Task: estimate the HSE06 on r2SCAN geometries result for an O atom (neighbours Ga at 1.93 Å (which has 4 O), Zn at 1.93 Å (4 O), In at 2.10 Å (5 O), Zn at 2.34 Å (5 O); H at 2.04 Å; 1.78 Å from the defect) at an O vacancy holding one H (charge -1; as H on metal; the missing O was bonded to 1 In, 1 Ga and 2 Zn; nearest metals Ga at 1.2 Å, Ga at 1.7 Å, Ga at 2.8 Å, Zn at 3.0 Å and In at 3.3 Å) in a-InGaZnO4 model prepared by cooling at 3 K/ps (remark: such values missed their lab check; a learned potential made the glass; it may ionize in a larger cell; metals trap two of the electrons, and in HSE06 such forms are almost never as stable as charge +1).
Answer: ¹⁷O C_Q 4.17 MHz and electric field gradient asymmetry parameter 0.67

Task: estimate the r2SCAN with semicore states result for an O atom (bonded to 4 Zn at 1.94 to 2.02 Å) in amorphous indium gallium zinc oxide with an atomic ratio of In:Ga:Zn = 1:1:4 (defect-free, quenched sample 2) (remark: such values missed their lab check; a learned potential made the glass).
Answer: ¹⁷O C_Q 2.66 MHz

Q: What does LAK on r2SCAN geometries give for an O atom (bonded to 2 In and 1 Ga; 2.96 Å from the defect) at an O vacancy (charge 0; the missing O was bonded to 3 In and 1 Ga; nearest metals In at 1.8 Å, Ga at 1.9 Å, In at 2.6 Å, In at 3.4 Å and In at 3.6 Å) in amorphous indium gallium zinc oxide with an atomic ratio of In:Ga:Zn = 2:1:1 (remark: such values missed their lab check; a learned potential made the glass)?
A: The ¹⁷O C_Q is 2.44 MHz.

Task: estimate the HSE06 on r2SCAN geometries result for an O atom (bonded to 4 Zn; 2.98 Å from the defect) at an O vacancy (charge +2; the missing O was bonded to 4 Zn; nearest metals Zn at 2.1 Å, Zn at 2.3 Å, Zn at 2.3 Å, Zn at 2.4 Å and Zn at 2.9 Å) in amorphous Ga-Zn oxide (Ga:Zn = 1:5) (remark: such values missed their lab check; a learned potential made the glass).
Answer: ¹⁷O C_Q -1.79 MHz

Q: What does DFT-r2SCAN give for an O atom (bonded to 1 In and 3 Ga; 3.75 Å from the defect) at interstitial H (charge +1; as a hydroxyl; nearest metals In at 2.7 Å, In at 2.7 Å, In at 2.7 Å, Ga at 3.0 Å and In at 3.3 Å) in indium gallium oxide (amorphous, 1 In per 1 Ga) (remark: such values missed their lab check; a learned potential made the glass)?
A: The ¹⁷O C_Q is -3.40 MHz and the electric field gradient asymmetry parameter is 0.66.

Task: estimate the HSE06 on r2SCAN geometries result for an O atom (bonded to 4 In; 2.93 Å from the defect) at interstitial H (charge -1; as H on metal; nearest metals In at 2.0 Å, In at 2.0 Å, In at 2.6 Å, In at 2.8 Å and In at 3.4 Å) in amorphous In2O3 (remark: such values missed their lab check; a learned potential made the glass; usually not the lowest form at this charge).
Answer: ¹⁷O C_Q -2.50 MHz

Q: What does DFT-r2SCAN give for an O atom (bonded to 2 Ga and 1 Zn; 2.96 Å from the defect) at interstitial H (charge +1; as a hydroxyl; nearest metals Ga at 2.5 Å, Ga at 2.6 Å, In at 2.9 Å, In at 3.3 Å and Zn at 3.5 Å) in amorphous indium gallium zinc oxide with an atomic ratio of In:Ga:Zn = 1:3:2 (remark: such values missed their lab check; a learned potential made the glass; the sign means little, as η is near 1)?
A: The ¹⁷O C_Q is 4.90 MHz and the electric field gradient asymmetry parameter is 0.92.

Q: What does LAK on r2SCAN geometries give for an O atom (bonded to 2 In and 1 Ga at 1.86 to 2.17 Å) in indium gallium oxide (amorphous, 3 In per 1 Ga) (defect-free, quenched sample 4) (remark: such values missed their lab check; a learned potential made the glass)?
A: The ¹⁷O C_Q is 5.29 MHz.

Task: estimate the HSE06 on r2SCAN geometries result for an O atom (bonded to 3 In; 3.78 Å from the defect) at interstitial H (charge -1; as a hydroxyl; nearest metals Ga at 2.4 Å, In at 2.4 Å, Ga at 2.4 Å, In at 2.7 Å and Ga at 2.7 Å) in indium gallium oxide (amorphous, 2 In per 1 Ga) (remark: such values missed their lab check; a learned potential made the glass; the structure isn't a minimum in HSE06; metals trap two of the electrons, and in HSE06 such forms are almost never as stable as charge +1).
Answer: ¹⁷O C_Q 5.30 MHz

Q: What does DFT-r2SCAN give for an O atom (bonded to 2 In and 1 Ga; 3.74 Å from the defect) at an O vacancy (charge 0; the missing O was bonded to 2 In and 1 Ga; nearest metals Ga at 1.6 Å, In at 1.9 Å, In at 2.6 Å, In at 3.5 Å and In at 3.7 Å) in amorphous indium gallium zinc oxide with an atomic ratio of In:Ga:Zn = 3:1:1 (remark: such values missed their lab check; a learned potential made the glass; it may ionize in a larger cell)?
A: The ¹⁷O C_Q is 5.47 MHz and the electric field gradient asymmetry parameter is 0.44.